monoclinic Pb₅S₄Se [C2/m, No. 12] by MS0 (remark: doubtful: it includes the strain energy of another functional's geometry) → energy of formation -0.5 eV per atom
monoclinic Pt₃Ti₂ [C2/m, No. 12] by MACE-MPA-0 (machine-learned potential) (remark: without LO-TO splitting) → top optical phonon 243 cm⁻¹
tetragonal ScGeS [P4/nmm, No. 129] by AM05+U → volume 18 Å³ per atom
ZnSnSb2 [I-42d], +1.5% biaxial strain in the (110) plane by r²SCAN → lattice constant a 6.333 Å, lattice constant c 12.86 Å, density 5.509 g/cm³, mean distance to the nearest neighbour 2.704 Å, shortest distance from Sn to its first shell of neighbours 2.844 Å, longest distance from Sn to its first shell of neighbours 2.860 Å [lab value: unstrained ZnSnSb2 (chalcopyrite, I-42d): a = 6.273, c = 12.546 Å (298 K), density 5.752 g/cm³ (X-ray)]
Lu3ScS3O4 [Amm2] by GGA-PBEsol → bulk modulus 111 GPa
trigonal LaAl₂SiSn [P3m1, No. 156] by PET-OMAD-S (machine-learned potential) → shear modulus (Hill average) 19.22 GPa, Young's modulus (Hill average) 52.49 GPa, elastic constant C11 89.50 GPa, elastic constant C12 47.31 GPa, elastic constant C13 55.63 GPa, elastic constant C33 90.73 GPa
tetragonal RhTi₂ [I4/mmm, No. 139], under biaxial strain of -1% in the (100) plane by HSE (remark: without LO-TO splitting) → top optical phonon 381 cm⁻¹
rhombohedral ThLiNSe [R3̄m, No. 166] by HSE → calculated band gap 2.7 eV
BaAu2P4 [Fddd], +2% biaxial strain in the (010) plane, other dimensions held by HSE → calculated band gap 0.6 eV
SrPd2GaP [I4mm] by HSE → energy of formation -0.9 eV per atom
monoclinic Zn₃MgS₂Te₂ [C2, No. 5] by MACE-MPA-0 (machine-learned potential) → shear modulus (Hill average) 21.28 GPa, Young's modulus (Hill average) 55.82 GPa, highest zone-centre vibration of the computed cell 304.1 cm⁻¹, energy of mixing from Mg2STe and Zn2STe in the I-42d structure 7.789 meV/atom, Poisson's ratio (Hill average) 0.311, longitudinal speed of sound in a polycrystal 4.200 km/s
HfZrTiN2 [R3m] by r²SCAN → resistivity from phonons at 300 K (in the basal plane) 50.38 μΩ cm, resistivity from phonons at 300 K (along c) 26.41 μΩ cm, electron-phonon coupling constant λ 0.373, electrons' mean free path at 300 K 5.445 nm